interstitial H near the interface of SiO2 on Si(001) (model 2), 0.1 Å into the Si from interface 1, bonded to 2 Si at charge +1, bonded to 1 Si at charge -1; r²SCAN (remark: one site in one model; shallow levels aren't counted; includes a wider rearrangement of the stack; its rebonding leaves an atom further out short of a bond; its depth differs with its charge); thermodynamically stable charge state with the Fermi level at the Si valence band maximum: 1 e; stable charge state at the Si CBM: -1 e
interstitial hydrogen near the interfaces of a HfO2/SiO2 bilayer dielectric on Si(001), d = 1.3 Å into a-SiO2 from interface #1, Si(001) (upper face)/SiO2, CN = 1 (to Si) for q = +1, CN = 1 (to Si) for q = -1; HISS (remark: one site in one model; shallow levels aren't counted; its rebonding leaves an atom further out short of a bond); thermodynamically stable charge state with the Fermi level at the Si valence band maximum: 1 e; stable charge state at the Si CBM: -1 e
V_Si near the interface of ZrO2/SiO2 on Si(001), in Si, d = 7.2 Å from interface 1 (top Si(001) face/SiO2), site CN = 4 (Si); HISS (remark: one site in one model; shallow levels aren't counted; a nearby site is lower; a lower state of another sort isn't counted; the defect moves or rebonds away from this site); thermodynamically stable charge state with the Fermi level at the Si valence band maximum: 1 e; stable charge state at the Si CBM: -2 e
near-interface Si vacancy in Al2O3/Si(001), 0.4 Å into the Si from interface 2, the lower (001) face of Si against Al2O3, at a site bonded to 2 O + 2 Si; HSE06 (remark: one site in one model; shallow levels aren't counted; includes a wider rearrangement of the stack); thermodynamically stable charge state with the Fermi level at the Si valence band maximum: 0.00 e; stable charge state at the Si CBM: -2 e
V_O–2H complex near the HfO2/Si(001) interface, interface 1 (upper Si(001) against HfO2) + 1.1 Å into a-HfO2; HSE06 (remark: one site in one model; shallow levels aren't counted); thermodynamically stable charge state with the Fermi level at the Si valence band maximum: 2 e; stable charge state at the Si CBM: 0.00 e
near-interface Si vacancy in Si3N4/Si(001), 5.4 Å into the Si from interface 1, Si coordination 4; HSE06 (remark: one site in one model; shallow levels aren't counted); thermodynamically stable charge state with the Fermi level at the Si valence band maximum: 0.00 e; stable charge state at the Si CBM: -2 e
near-interfacial oxygen vacancy in the Si2N2O/Si(001) system, 2-coordinated site (all Si) in amorphous Si2N2O, 0.3 Å away from interface 1; HSE06 (remark: one site in one model; shallow levels aren't counted; includes a wider rearrangement of the stack); thermodynamically stable charge state with the Fermi level at the Si valence band maximum: 2 e; stable charge state at the Si CBM: 0.00 e